Crystal; Space group; Method; Remark; Result
BaCo(SeO4)2; #148; HSE06; -; calculated direct band gap 4.54 eV
Sc6Ru5Rh; Immm; r2SCAN; -; worst-axis ρ0λ 10.0 ×10⁻¹⁶ Ω m²
FrPbF3; R3c; r2SCAN; -; "energy above the ground-state hull 0.0 meV per atom; crystal density 7.13 g cm⁻³; formation energy per atom including spin-orbit coupling -2.607 eV per atom"
Zr3CBiN; #164; r2SCAN; -; "R at λ = 450 nm 46 %; R at λ = 550 nm 63 %; R at λ = 633 nm 66 %; R at λ = 650 nm 66 %"
(O2)Pd2(HF)2(HF2)F8; #2; r2SCAN+rVV10; -; "Bader partial charge averaged over Pd sites 1.90 e; Bader partial charge averaged over O sites 0.29 e; Bader partial charge averaged over H sites 0.75 e; Bader partial charge averaged over F sites -0.55 e"
K4UO2(PO4)2; #137; r2SCAN; -; energy separation between the two highest valence bands 0.00 eV
CrAl2; #63; r2SCAN; -; "R at λ = 450 nm 46 %; R at λ = 550 nm 53 %; R at λ = 633 nm 52 %; R at λ = 650 nm 52 %"
AcOI (actinium oxyiodide); #129; r2SCAN shifted to the HSE06 gap+SOC; -; "long-wavelength index of refraction 2.08; electronic dielectric constant 4.34; real part of the complex refractive index at 589 nm 2.14; optical anisotropy Δn in the long-wavelength limit 0.055; Δn(589 nm) 0.060; Abbe number (νd) 28"
MnFeB; #63; r2SCAN; -; "elastic tensor component C44 133 GPa; elastic tensor component C55 171 GPa; elastic tensor component C66 126 GPa"
antifluorite lithium polonide; -; r2SCAN+rVV10; -; calculated E_gap 2.50 eV
Mg2Rh5AlB2; P4/mbm; r2SCAN; -; "unscreened Drude plasma energy 4.27 eV; unscreened plasma energy (minimum over polarisation directions) 3.38 eV; percentage of solar radiation absorbed by an opaque slab 43 %; VLT (10 nm film) 31 %; average imaginary part of the interband relative permittivity (800–2500 nm) 32"
TlAgPbCl4; #11; r2SCAN+rVV10; -; "average Bader volume of Tl 30.9 Å³; average Bader volume of Ag 20.5 Å³; average Bader volume of Pb 23.3 Å³; average Bader volume of Cl 28.8 Å³"
K4Pa3UO12; #229; r2SCAN; -; "energy above the ground-state hull 1 meV per atom; cohesive energy 6.43 eV per atom; crystal density 6.48 g cm⁻³; formation energy per atom including spin-orbit coupling -3.348 eV per atom"
KVOF3; #12; r2SCAN+U shifted to the HSE06 gap; -; "refractive index nb at 589 nm 1.49; index of refraction at 589 nm for light polarized 5° from the c-axis 1.51; 589 nm index of refraction with vibration direction approximately normal to (100) 1.75"
Zr6BiSb; #200; r2SCAN; -; ΔHf -0.37 eV per atom
RhPdGa2; #123; r2SCAN; -; "interband imaginary permittivity ε″ at 3 eV 13; interband imaginary permittivity ε″ at 5 eV 6.5"
Ba2ScNpO6; Fm-3m; r2SCAN; -; ΔHf -3.47 eV per atom
Sn3Sb2Te; Fddd; r2SCAN+rVV10; -; "Bader partial charge averaged over Sn sites 0.46 e; Bader partial charge averaged over Sb sites -0.41 e; Bader partial charge averaged over Te sites -0.56 e"
LaPdP; #187; r2SCAN; -; "real part of the dielectric function at 633 nm 9.6; optical dielectric constant (imaginary part, 633 nm) 26"
GdPuH2I4; #187; r2SCAN+rVV10; -; "Vzz(Gd) 6.08 ×10²¹ V/m²; EFG asymmetry parameter η at the Gd site 0.04; magnitude of the Gd quadrupole coupling constant 187 MHz; maximum gadolinium nuclear quadrupole resonance (NQR) frequency 93.3 MHz"
Sr2PdF6; #64; HSE06; -; calculated E_gap 3.94 eV
forsterite (magnesium orthosilicate); -; r2SCAN; -; "number of electrons in occupied 3p states per Si atom 0.9; silicon 3p band centre (filled states only, valence band top at zero) -3.88 eV; number of electrons in occupied 2p states per O atom 5.3; oxygen 2p band centre (filled states only, valence band top at zero) -2.26 eV"
Ti2Ta4Ge3C3; #15; r2SCAN; -; average volume per atom 13.8 Å³/atom
CuMgSi2O6; #15; r2SCAN; elastically unstable; "elastic tensor component C11 199 GPa; elastic tensor component C12 57.2 GPa; elastic tensor component C13 63.5 GPa; elastic tensor component C22 163 GPa; elastic tensor component C23 86.2 GPa; elastic tensor component C33 302 GPa"